Calculated properties

compound & symmetry & case & theory & remark & result \\
\hline
ZrO2:Sc (Pca2₁, 12.5% cation-site substitution, 3.12% of O sites vacant for charge balance) & - & (001) film with ε_xx = ε_yy = -2% in the film plane, one quasirandom Zr28Sc4O62 supercell, monodomain, index 1 for the long axis, index 3 for the polarization direction relative to fluorite & r²SCAN+rVV10 & not checked against measurements; the polar phase is strongly distorted & elastic tensor component C44 62 GPa; elastic tensor component C55 55 GPa; elastic tensor component C66 98 GPa \\
perovskite CaTiO3 with 1 La and 1 Na both substituting for Ca per 8 formula units & - & Pm-symmetry configuration, lowest in energy of those found, stress σ = 0, pseudocubic directions with c ≥ b ≥ a & PBEsol on r²SCAN+rVV10 geometries & not checked against measurements & mean Born effective charge Z*_aa of O -3.14 e; average Born effective charge of O along the b axis -3.07 e; average Born effective charge of O along the c axis -3.07 e \\
an extra Y atom in amorphous Ru46W28N26 & - & relaxed from the largest voids, mean over sites & PBEsol on r²SCAN geometries & the same calculation in r2SCAN missed its lab check; a learned potential made the glass; the glass settled further at some sites; an estimate, as the glass settled further at some sites; single hops understate the barrier to diffusion & saddle-point energy of the lowest-barrier hop relative to bulk Y -0.31 eV \\
interstitial H in amorphous In-Sn-Zn oxide (In:Sn:Zn = 4:1:1) & - & 150-atom sample no. 4, Fermi level at the conduction band minimum, against ½H2 & HSE06 (relaxed in HSE06) & a learned potential made the glass; not checked against measurements; includes a lasting rearrangement of the glass & defect formation energy at the lowest-energy site (q = -1, OH beside two trapped electrons) 0.47 eV \\
rock-salt MgO & - & substitutional aluminum on the magnesium site next to substitutional boron on the magnesium site, charge +1, spin 1/2, about Cs symmetry, nucleus: Mg with 6 O at 2.04 to 2.12 Å and 1 B at 2.53 Å, 2.53 Å from the atom with the most spin & HSE06 & the isotropic part lacks core polarization & ²⁵Mg Fermi contact term a_iso -3.99 MHz; anisotropic ²⁵Mg hyperfine coupling constant b (A∥ = a + 2b) -0.15 MHz \\
polar Pca2₁ HfO2 with cation-site Sc and anion-site H fractions of 3.12% and 1.56% respectively & - & at zero stress, one Hf31ScO63H SQS realization, spatially uniform switching, roles of polar and spacer layers exchanged & LDA & not checked against measurements; another path to the same state is lower & polarisation switching barrier 139.5 meV per formula unit \\
reaction in water in which HOCl oxidizes the Si–H bond of SiH(SiH3)2–H (a molecular model of silicon) & - & 3 extra explicit waters, c(etchant) = 1 mol/L, oxidation in one step & ωB97M-V/SMD//B3LYP-D4 & this method missed its lab check; the change with temperature is unreliable; only the oxidant's O transfer was searched, and its Cl transfer may be much faster & log10 of the Eyring rate constant per bond (s⁻¹) at 80 °C and 1 M etchant -9.3 \\
tetragonal WSi2 & I4/mmm & free-standing 1.14 nm thick (110) film, slab of 5 atomic layers, ordered N adlayer (5.6 atoms/nm²) on the top surface, 300 K, transport along [1-1-1] & r2SCAN & not checked against measurements & ballistic conductance per unit width at E − E_F = -0.2 eV 6.91 G₀/nm; ballistic conductance per unit width at E − E_F = -0.1 eV 6.07 G₀/nm; ballistic conductance per unit width at E − E_F = +0.1 eV 5.75 G₀/nm; ballistic conductance per unit width at E − E_F = +0.2 eV 5.01 G₀/nm \\
C & Fd-3m & interstitial N at the Lomer edge dislocation, Burgers vector 1/2⟨110⟩, line along ⟨110⟩, glide plane (001), core structure: 5/7 ring, one defect per 10.1 Å of line & HSE06 on r²SCAN geometries & not checked against measurements; the crystal between the cell's cores is strongly sheared & most stable charge state at the dislocation core with the Fermi level at mid-gap -1 e; most stable charge state in the bulk with the Fermi level at mid-gap 0.00 e; +1/0 charge-state transition energy at the dislocation core, referenced to the bulk valence band edge 0.23 eV; 0/-1 charge-state transition energy at the dislocation core, referenced to the bulk valence band edge 2.15 eV; +1/0 charge-state transition energy in the bulk crystal, away from the dislocation, referenced to the bulk valence band edge 0.69 eV; 0/-1 charge-state transition energy in the bulk crystal, away from the dislocation, referenced to the bulk valence band edge 4.01 eV \\
surface reaction SiH2I2* → SiHI2* + H* on silicon-terminated NiSi2(111) precovered with 1.7 PF3/nm² & - & 1.15 nm² of surface per periodic cell & RPBE//rev-vdW-DF2 & an adsorbed state may be short-lived; the reactant is unbound in this method, so this means little & activation barrier relative to the adsorbed reactant 0.70 eV \\
one adsorbed Os atom at a B-type step (triangular, {111}-like step face) on Os(0001) & - & - & transition-state theory on RPBE with r²SCAN+rVV10's prefactor & the same calculation in r2SCAN+rVV10 missed its lab check on barriers & per-path rate constant for hopping along the foot of the step at 25 °C 0.00013 s⁻¹; per-path rate constant for hopping along the foot of the step at 100 °C 0.20 s⁻¹; per-path rate constant for hopping along the foot of the step at 250 °C 850 s⁻¹; per-path rate constant for hopping along the foot of the step at 400 °C 87000 s⁻¹ \\
Ga2O3 in the amorphous state & - & Ga atom (neighbours O at 1.82, 1.85, 1.88 and 1.88 Å; nearest metal Ga at 2.90 Å; 3.18 Å from the defect) at an O vacancy with one H 2.5 Å away (charge 0; as H on metal; the missing O was bonded to 3 Ga; the metals nearest to the vacant site are Ga at 1.8 Å, Ga at 1.8 Å, Ga at 2.5 Å, Ga at 3.1 Å and Ga at 3.4 Å) & LAK on r²SCAN geometries & a learned potential made the glass; this form is never the stable one in HSE06 & spin-up minus spin-down s-electron count in the atomic PAW sphere 0.005 electrons; atomic p spin population (PAW sphere) 0.006 electrons; d-orbital spin population in the atom's PAW sphere 0.001 electrons \\
gaseous AlH(NH3) & - & name: amminehydridoaluminium & binary-encounter-Bethe (BEB) theory on G0W0 levels//ωB97X-D3(BJ) & not checked against measurements & total ionisation cross section σ_ion for 50 eV electrons 8.52 Å²; total ionisation cross section σ_ion for 70 eV electrons 8.25 Å²; total ionisation cross section σ_ion for 100 eV electrons 7.48 Å²; total ionisation cross section σ_ion for 200 eV electrons 5.44 Å²; total ionisation cross section σ_ion for 500 eV electrons 3.00 Å²; total ionisation cross section σ_ion for 1000 eV electrons 1.78 Å² \\
otherwise clean InAs(110) & - & reaction H* + H* → H2(g) (recombinative desorption) at two top atoms that face each other across a trough (In-H and As-H), 1.57 nm² cell & HSE06-D3(BJ)//r²SCAN+rVV10 & not checked against measurements & ΔE_rxn (separated products) -0.36 eV; ΔE(ads. products), pre-desorption reaction energy -0.47 eV; desorption energy E_des (gaseous product) 0.11 eV \\
cleavage of the Ge–Ge bond in the Ge cluster model Ge(OH)F2-GeH3 by aqueous HF2⁻ & - & 3 added explicit waters, c(etchant) = 1 mol/L, along the associative path & PBE0-D3(BJ)/SMD//B3LYP-D4 & this method missed its lab check; the change with temperature is unreliable; B3LYP-D4 and ωB97M-V disagree, so the saddle may be misplaced; ωB97M-V's barriers for Ge and SiGe are far above those from measured etch rates & log10 of the Eyring rate constant per bond (s⁻¹) at 80 °C and 1 M etchant -9.6 \\
alpha-cristobalite SiO2 (101) surface carrying 4.9 × 10¹⁴ single silanols/cm² & - & band of the O-H stretch of OH bonded to La and Si (one mode per cell) at the reacting site before the step La-O-H* + HfCl4 → La-O-HfCl3* + HCl (earlier: LaCp3 binds at O-H and loses Cp as CpH, then H2O replaces the grafted group's Cp with OH, releasing CpH (twice)), cell covering 1.6 square nanometres & rev-vdW-DF2 & other bonds also changed, which the equation doesn't show & average length of the stretching bonds 0.976 Å \\
reaction Ru(chd)(CO)3* + O* → Ru(CO)3* + cyclo[CH(O)CH2CH2CHCHCH]* on Ru(10-11) & - & chd: 1,3-cyclohexadiene & RPBE//rev-vdW-DF2 & only an estimate, as no saddle converged & activation energy E_a (reference: reactants adsorbed separately) 2.14 eV \\
the reaction Ni(tmeda)Cl2* → Ni(tmeda)Cl* + Cl* on Ni/Si-terminated NiSi(111) precovered with 2.6 H per nm² & - & 1.54 nm² cell, tmeda: tetramethylethylenediamine & harmonic transition-state theory on optB88-vdW//rev-vdW-DF2 & the same calculation in rev-vdW-DF2 missed its lab check on clean surfaces' barriers; any barrier to entering the layer is left out; may be too fast, as any rise to the separated fragments isn't counted & log10 γ (reaction probability per gas-phase collision with the surface, no blocking by the layer, 300 °C) 0.0 \\
amorphous Ta2O5 & - & one Ne atom, at one cell's bottleneck, in a ring of 5 Ta and 5 O atoms, centred 1.72 Å from the nearest atom of the undisturbed glass, closest contact Ne to O 2.23 Å & r²SCAN+rVV10 & a learned potential made the glass; the top is approximate, as no saddle converged & hopping distance for the barrier crossing 4.9 Å; maximum host-atom displacement between the endpoints of the migration step 0.2 Å; single-hop migration barrier from the shallower site (coarser settings) 0.97 eV; activation energy for that single hop out of the deeper well (coarser computational settings) 1.25 eV \\
dissociation of adsorbed AlClF into AlCl* and F* on Al-terminated Ni2Al3(10-11) & - & - & RPBE//rev-vdW-DF2 & this method puts whole depositions too far uphill & reaction energy relative to isolated adsorbed species, without coadsorbate interactions -0.45 eV \\
MoBr4 adsorbed on Mo(110) already carrying 10.7 Si adatoms per square nanometre & - & 1.12 nm² of surface per periodic cell & rev-vdW-DF2 & this method missed its lab check on clean surfaces & binding energy to the surface (negative if bound) -2.56 eV \\
wurtzite GaN & P63mc & Ca on Ga's site next to Mg on Ga's site, charge -1, spin 1/2, about Cs symmetry & HSE06 & - & spin population summed over all Ca atoms 0.05 electrons; spin population summed over all Ga atoms -0.01 electrons; spin population summed over all Mg atoms 0.00 electrons; spin population summed over all N atoms 0.97 electrons \\
Cd substituting for Ti at the (11-21)[1-100] symmetric tilt grain boundary in hcp Ti & - & boundary decorated with one Cd atom per 0.25 nm², elongated along its normal at 0 K with the cross-section held fixed, bicrystal cell of 36 sites, smallest width 5.1 Å, interboundary distance 13 Å, strain computed from the undecorated bicrystal's length & r2SCAN & a lower structure of the boundary may exist; the cell's two boundaries interact; the boundary hardly binds this guest, so it's unlikely to reach this coverage; a lower magnetic state may have been missed & length of the most elongated Ti–Ti bond at the maximum stress 4.18 Å; radius of the largest empty sphere at the stress maximum, to the nearest atomic centre 2.2 Å; greatest lateral slip between neighboring atoms at the critical strain (peak stress) 0.8 Å \\
amorphous In-Ga-Zn oxide (In:Ga:Zn = 1:4:1) & - & O atom (bonded to 3 Ga; 2.70 Å from the defect) at an O vacancy (charge +2; the missing O was bonded to 3 Ga; nearest metals Ga at 1.6 Å, Ga at 2.3 Å, Ga at 3.0 Å, Ga at 3.2 Å and Ga at 3.3 Å) & HSE06 on r²SCAN geometries & such values missed their lab check; a learned potential made the glass; includes a lasting rearrangement of the glass & C_Q(¹⁷O) 5.67 MHz \\
2H-MoSe2 (P63/mmc) with Ti on 4.17% of the Mo sites (6.7×10²⁰ cm⁻³) & - & bulk layered crystal, periodic array of neutral dopants, at the undoped r2SCAN+rVV10 lattice, no spin-orbit coupling & LAK on r²SCAN+rVV10 geometries & not checked against measurements; one dopant per cell can't show mixed charge states & free-hole-to-acceptor ratio p/N_A 2 \\
SiCl4 adsorbed on Si-terminated IrSi(011) (axes b < a < c) precovered with 2.5 CH2CHCH2 per nm² & - & 1.57 nm² cell & optB88-vdW//rev-vdW-DF2 & the same calculation in rev-vdW-DF2 missed its lab check on clean surfaces & binding energy to the surface (negative if bound) -0.54 eV; coverage-induced change in adsorption energy from the clean surface (positive if weaker) 0.01 eV \\
clean (110) surface of InP & - & reaction Bi (adatom) + P (top layer) → Bi (top layer) + P (adatom) (incorporation of an adatom), cell cross-section 1.47 nm² parallel to the surface & r²SCAN+rVV10 & - & average bond length between the Bi adatom and the host atoms 3.00 Å; bond length averaged over the top-layer Bi atom's bonds to the host lattice 2.87 Å \\
amorphous In-Zn oxide (In:Zn = 2:1) & - & O atom (bonded to 3 In; 2.12 Å from the defect) at interstitial H (charge +1; as a hydroxyl; nearest metals Zn at 2.4 Å, In at 2.6 Å, In at 2.8 Å, In at 2.8 Å and In at 3.4 Å) & r2SCAN & not checked against measurements; a learned potential made the glass; includes a lasting rearrangement of the glass; without the cell's charged background, about 0.2 eV higher per unit of positive charge; with the core hole its sign may differ & initial-state oxygen 1s core-electron binding energy minus its mean value in the film without defects 0.10 eV; initial-state chemical shift of the O 1s XPS binding energy from the same atom's defect-free value 0.15 eV \\
hydroxylated hexagonal La2O3(0001) (10.0 OH/nm²) & - & W atom (in F5W; bonded to 5 F, and to 2 O of the surface) of the adsorbed product of the step O-H* + WF6 → O-WF5* + HF, adsorption density 0.83 nm⁻² & HSE06 ΔSCF on r²SCAN+rVV10 geometries & its lab check passed, but had no case like this; one of several forms of this termination; the surface is metastable, as it has a lower form; its calibration, in a metal, may not carry over; the product may have lower forms; a little less sure, as it converged slowly; less sure for a transition metal in a compound & W 4f7/2 binding energy (referenced to the vacuum level of the adsorbate-free surface, calibrated to one measured line) 40.07 eV \\
gaseous CH3CH2N(CH3)CH3 & - & - & PBE0-D3(BJ) & - & smallest C-H internuclear separation 1.090 Å; largest C-H bond distance 1.11 Å; C-C distance 1.51 Å; smallest C-N internuclear separation 1.440 Å; largest C-N bond distance 1.45 Å \\
Zn-site-doped ZnO (P63mc, [V]/([V]+[Zn]) = 6.25%, N_V = 2.6×10²¹ cm⁻³) & - & neutral dopants on a regular lattice, r2SCAN cell of the dopant-free crystal, SOC off & r2SCAN & not checked against measurements; the Fermi level is uncertain & Fermi level position with respect to the conduction band edge (E_F − E_c) 1.645 eV \\
vacuum-separated Hf0.5Zr0.5O2 (111) slab containing 5 cation planes and constructed from the nonpolar orthorhombic structure (space group Pbcn) & - & indexed with a = 4.9 Å, b = 5.7 Å, c = 5.2 Å, alternating Hf/Zr planes, +1.5% in-plane biaxial strain, unpassivated & r²SCAN on r²SCAN+rVV10 geometries & not checked against measurements; it may have no barrier to the lower form; only metastable & E_surf (mean of both faces, relative to the equally strained crystal) 1.40 J/m2; energy relative to the unstrained bulk monoclinic (P21/c) phase 551.8 meV per cation; size of the vacuum-level shift from one face to the other 0.12 eV \\